Calculated properties

At the r2SCAN+U level, the O self-interstitial in columbite Nb2MnO6 shows a binding energy Eb of one inserted O atom of -1.47 eV, a relaxation volume Ω_rel of an interstitial oxygen atom of 7.2 Å^3, a change in total magnetization of the cell upon insertion of one O atom of 0.00 μB and a magnitude of the volume change on inserting one O atom of 7.24 Å^3.
At the r2SCAN level, the O self-interstitial in orthorhombic Ga2Ba2O5 in #61 shows a binding energy Eb of one inserted O atom of -0.78 eV, a relaxation volume Ω_rel of an interstitial oxygen atom of 14.5 Å^3 and a change in total magnetization of the cell upon insertion of one O atom of 0.00 μB.
At the r2SCAN+rVV10 level, an O interstitial defect in rhombohedral In3Te2 in #166 shows a binding energy Eb of one inserted O atom of 2.05 eV, a relaxation volume Ω_rel of an interstitial oxygen atom of 7.2 Å^3 and a change in total magnetization of the cell upon insertion of one O atom of 0.00 μB.
At the LDA level, an O interstitial defect in cubic Mo3W in #225 shows a binding energy Eb of one inserted O atom of 0.61 eV, a relaxation volume Ω_rel of an interstitial oxygen atom of 8.1 Å^3 and a change in total magnetization of the cell upon insertion of one O atom of 0.00 μB.
According to r2SCAN, the O self-interstitial in orthorhombic Mo3Lu2O12 has a binding energy Eb of one inserted O atom of -1.14 eV, a relaxation volume Ω_rel of an interstitial oxygen atom of 2.2 Å^3 and a change in total magnetization of the cell upon insertion of one O atom of 0.00 μB.
At the r2SCAN level, interstitial O in Hf8C2O in C2/m shows a binding energy Eb of one inserted O atom of 5.74 eV, a relaxation volume Ω_rel of an interstitial oxygen atom of 1.9 Å^3 and a change in total magnetization of the cell upon insertion of one O atom of 0.00 μB.
According to r2SCAN, an O interstitial defect in orthorhombic Be3Nb2Si in #69 has a binding energy Eb of one inserted O atom of 1.83 eV, a relaxation volume Ω_rel of an interstitial oxygen atom of 6.5 Å^3 and a change in total magnetization of the cell upon insertion of one O atom of 0.00 μB.
According to r2SCAN, the O self-interstitial in cubic Sc3YO6 in #206 has a binding energy Eb of one inserted O atom of -1.29 eV, a relaxation volume Ω_rel of an interstitial oxygen atom of 7.7 Å^3 and a change in total magnetization of the cell upon insertion of one O atom of 0.00 μB.
According to r2SCAN, an O interstitial defect in cubic GaBeIr2 in #225 has a binding energy Eb of one inserted O atom of -1.36 eV, a relaxation volume Ω_rel of an interstitial oxygen atom of 9.6 Å^3 and a change in total magnetization of the cell upon insertion of one O atom of 0.00 μB.
At the r2SCAN level, an O interstitial defect in orthorhombic Nb2TaB4 in #71 shows a binding energy Eb of one inserted O atom of -0.27 eV, a relaxation volume Ω_rel of an interstitial oxygen atom of 10.0 Å^3 and a change in total magnetization of the cell upon insertion of one O atom of 0.00 μB.
According to r2SCAN, interstitial O in Ba2Sc2O5 in Pbam (remark: may include the filling of a band) has a binding energy Eb of one inserted O atom of -0.12 eV.
According to r2SCAN, interstitial O in Sc3Ru2Zn in P4/mmm has a binding energy Eb of one inserted O atom of 4.04 eV, a relaxation volume Ω_rel of an interstitial oxygen atom of 2.7 Å^3 and a change in total magnetization of the cell upon insertion of one O atom of 0.00 μB.
According to r2SCAN, an O interstitial defect in orthorhombic Mg5SrGe2 in #71 has a binding energy Eb of one inserted O atom of 4.97 eV, a relaxation volume Ω_rel of an interstitial oxygen atom of 6.1 Å^3 and a change in total magnetization of the cell upon insertion of one O atom of 0.00 μB.
At the r2SCAN level, an O interstitial defect in tetragonal In2Se2S in #109 shows a binding energy Eb of one inserted O atom of 0.58 eV, a relaxation volume Ω_rel of an interstitial oxygen atom of -16.1 Å^3 and a change in total magnetization of the cell upon insertion of one O atom of 0.00 μB.
According to r2SCAN, interstitial O in B2 MnNi in Pm-3m (remark: with a doubt in its output) has a binding energy Eb of one inserted O atom of 1.25 eV.
At the r2SCAN level, the O self-interstitial in orthorhombic AlGd3O6 in #36 shows a binding energy Eb of one inserted O atom of -0.96 eV, a relaxation volume Ω_rel of an interstitial oxygen atom of 8.8 Å^3 and a change in total magnetization of the cell upon insertion of one O atom of 0.00 μB.
At the r2SCAN level, an O interstitial defect in monoclinic Al13Co4 in #12 shows a binding energy Eb of one inserted O atom of 3.28 eV, a relaxation volume Ω_rel of an interstitial oxygen atom of 6.1 Å^3 and a change in total magnetization of the cell upon insertion of one O atom of 0.00 μB.
At the r2SCAN level, interstitial O in HfZr2C2 in C2/c shows a binding energy Eb of one inserted O atom of 6.19 eV, a relaxation volume Ω_rel of an interstitial oxygen atom of -2.8 Å^3 and a change in total magnetization of the cell upon insertion of one O atom of 0.00 μB.
According to r2SCAN, an O interstitial defect in monoclinic Ni3Fe7 in #12 has a binding energy Eb of one inserted O atom of 0.89 eV, a relaxation volume Ω_rel of an interstitial oxygen atom of 10.8 Å^3 and a change in total magnetization of the cell upon insertion of one O atom of 0.22 μB.
According to r2SCAN, an O interstitial defect in monoclinic VTi5C5 in #12 has a binding energy Eb of one inserted O atom of 5.97 eV, a relaxation volume Ω_rel of an interstitial oxygen atom of -0.1 Å^3 and a change in total magnetization of the cell upon insertion of one O atom of 0.00 μB.
According to r2SCAN, interstitial O in Hf3N in R-3c has a binding energy Eb of one inserted O atom of 5.27 eV, a relaxation volume Ω_rel of an interstitial oxygen atom of 0.3 Å^3 and a change in total magnetization of the cell upon insertion of one O atom of 0.00 μB.
According to r2SCAN+U, the O self-interstitial in orthorhombic Co7O12As2 in #74 has a binding energy Eb of one inserted O atom of -1.25 eV, a relaxation volume Ω_rel of an interstitial oxygen atom of 8.3 Å^3, a change in total magnetization of the cell upon insertion of one O atom of 0.00 μB and a magnitude of the volume change on inserting one O atom of 8.31 Å^3.
At the r2SCAN level, the O self-interstitial in tetragonal Zr8C4O in #115 shows a binding energy Eb of one inserted O atom of 6.06 eV, a relaxation volume Ω_rel of an interstitial oxygen atom of -0.8 Å^3 and a change in total magnetization of the cell upon insertion of one O atom of 0.00 μB.
At the r2SCAN level, an O interstitial defect in orthorhombic Ni4ZrHf2Si4 in #71 shows a binding energy Eb of one inserted O atom of 1.50 eV, a relaxation volume Ω_rel of an interstitial oxygen atom of 9.2 Å^3 and a change in total magnetization of the cell upon insertion of one O atom of 0.00 μB.